Pb$_{18}$TiGeO$_{22}$ (I4); HSE06+D3; ΔH$_f$: -1.2 eV atom⁻¹
Hf$_3$Zn$_3$C (Fd-3m); r2SCAN meta-GGA; ΔH$_f$: -0.6 eV atom⁻¹
Tl2SnSe5 (I4/mcm); r²SCAN+rVV10; ΔH$_f$: -0.3 eV atom⁻¹
enargite-type Cu$_3$PS$_4$; r²SCAN+rVV10; ΔH$_f$: -0.4 eV atom⁻¹
In$_3$Ge$_2$Se$_6$ (P312), without spin polarization; HSE06+D3; ΔH$_f$: -0.3 eV atom⁻¹
ZnInAlSe$_4$ (I-4); r2SCAN meta-GGA; ΔH$_f$: -0.9 eV atom⁻¹
2H-VSe$_2$ (P6$_3$/mmc); r²SCAN+rVV10; ΔH$_f$: -0.8 eV atom⁻¹
Ba2O (R-3m); r²SCAN+rVV10; ΔH$_f$: -1.7 eV atom⁻¹
In$_3$AsP$_2$ (Cc); HSE06 hybrid DFT; ΔH$_f$: -0.3 eV atom⁻¹
Y$_5$Tl$_2$Te$_2$ (Cmce); r2SCAN meta-GGA; ΔH$_f$: -1.0 eV atom⁻¹
Ti2Zn3Al3 (Pmmm); r²SCAN+rVV10; ΔH$_f$: -0.4 eV atom⁻¹
Sc2O2(SeO3) (P21/c); r2SCAN meta-GGA; ΔH$_f$: -2.8 eV atom⁻¹
MnSn$_3$Ge$_8$Te$_{12}$ (Cm); r²SCAN+rVV10; ΔH$_f$: -0.1 eV atom⁻¹
LiTi$_2$Al$_3$ (P4/mmm); r2SCAN meta-GGA; ΔH$_f$: -0.3 eV atom⁻¹
Cs$_3$Fe$_2$Cl$_9$ (P-3m1); r²SCAN+U+rVV10; ΔH$_f$: -1.7 eV atom⁻¹
PtGeS (Pca21); r²SCAN+rVV10; ΔH$_f$: -0.7 eV atom⁻¹
arsenopyrite-type RuSbTe; r²SCAN+rVV10; ΔH$_f$: -0.4 eV atom⁻¹
V$_2$Te$_2$O$_9$ (Fdd2); r2SCAN meta-GGA; ΔH$_f$: -1.8 eV atom⁻¹
CoAl$_4$ (Cmmm); MS2; ΔH$_f$: -0.2 eV atom⁻¹; vs expt.: CoAl4 (phase not stated): formation enthalpy = -38.5 kcal/mol (298 K)
Hf$_{20}$Ag$_3$ZnSn$_{12}$ (P-31m); r2SCAN meta-GGA; ΔH$_f$: -0.4 eV atom⁻¹
zinc-blende GaAs (F-43m); r²SCAN+rVV10; ΔH$_f$: -0.4 eV atom⁻¹; vs expt.: formation enthalpy = -17.7 kcal/mol (298 K)
CoAs (Pnma); r2SCAN meta-GGA; ΔH$_f$: -0.2 eV atom⁻¹; vs expt.: formation enthalpy = -13.6 kcal/mol (CoP type, 298 K)
Sr$_3$Pd$_4$Sb$_4$ (Immm); r²SCAN+rVV10; ΔH$_f$: -0.9 eV atom⁻¹
Ag$_3$BiTe$_4$ (P-1); r²SCAN+rVV10; ΔH$_f$: -0.1 eV atom⁻¹